DFT results

Crystal	Symmetry	Case	Theory	Remark	Result
IrPd3	I4/mmm	(100) surface, 3.9 Å film	vdW-DF-cx	-	average DOS within approximately ±0.2 eV of the Fermi level 2.126 states/eV per atom
VMoW$_2$O$_8$ (010)	Cmm2	thickness t = 10.2 Å	LDA	-	E$_{vac}$ − E$_F$ 5.56 eV
VHf$_2$N$_3$	P$\bar{3}$m1	Hf$_\text{V}$[0] center, 24-atom host supercell, chemical potentials taken from the elemental phases	r2SCAN	doubtful	E$_{form}$ -1.48 eV
cubic spinel cadmium indate	-	Mo$_\text{In}$ center, 1-in-8 replacement	r2SCAN	doubtful: the moment doesn't fit the electron count, so bands are partly filled on this k-mesh	total spin magnetic moment of the cell 2.795 μB; largest local magnetic moment (spin contribution) 1.843 μB